First-principles data

SiO2(101) (α-cristobalite, 4.9 single silanols/nm²), band of the skeletal bend at C bonded to O and Ru (mixed with the skeletal bend at Ru bonded to seven C and O; skeletal bend at CH bonded to two C and Ru; the highest in wavenumber of 3 such; 2 modes per cell) at the reacting site before the step O-Ru(C5H5)(CO)2* + H2O → O-Ru(OH)(CO)2* + CpH (earlier: RuCpEt(CO)2 binds at O-H and loses Et as C2H6), computational cell 1.6 nm² in area | rev-vdW-DF2 (remark: not checked against measurements) | infrared intensity (per cell, field normal to the surface): 22 km/mol